Within r2SCAN meta-GGA, an O atom (bonded to 2 In, 1 Ga and 1 Zn; 3.42 Å from the defect) at an O vacancy with one H 3.8 Å away (charge -1; as H on metal; the missing O was bonded to 3 Ga; the metals nearest to the vacant site are Ga at 1.4 Å, In at 2.1 Å, Zn at 2.4 Å, Ga at 3.3 Å and Ga at 3.4 Å) in amorphous oxide with a metal composition of In:Ga:Zn = 1:3:2 (remark: such values missed their lab check; a learned potential made the glass; metals trap two of the electrons, and in HSE06 such forms are almost never as stable as charge +1) is found to have a quadrupole coupling C_Q of ¹⁷O of -2.02 MHz and a field-gradient asymmetry η of 0.68.

Within r2SCAN-D4/SMD//B3LYP-D4, the aqueous cleavage of the Si-Si bond of SiF2-Si on an edge of a ten-atom silicon cage capped with H, as on a (100) face (a cluster model of silicon), by water (helped by NH3) (3 extra explicit H2O, [etchant] = 1 M, associative pathway) (remark: this method missed its lab check; the change with temperature is unreliable) is found to have a log10 of the Eyring rate per bond in s⁻¹ (80 °C, 1 mol/L of etchant) of 6.4.

Within rev-vdW-DF2, Si3H8 on NbSi2(10-12) with Si termination and an Br precoverage of 6.5 per nm² (in-plane cell area 1.53 nm²) (remark: the surface itself rearranges; an adsorbed state may be short-lived) is found to have a net Bader charge on the adsorbate of 0.00 e, a work function change on adsorption of -0.03 eV and a highest harmonic wavenumber of the adsorbate of 2161 cm-1.

A C atom (in CH3; bonded to 3 H, and to Ru of the surface) of the adsorbed product of the step InMe3 → InMe2* + Me* on Ru(0001), with a quarter layer of O in hcp hollows (2×2) (coverage 0.99 per nm²) was studied in r2SCAN+rVV10 (remark: the product may have lower forms), where its shortest bond length C-H equals 1.09 Å, its longest bond length C-H equals 1.10 Å, its bond length C-Ru (to the surface) equals 2.15 Å and its height above the adsorbate-free surface's top heavy atom equals 1.0 Å.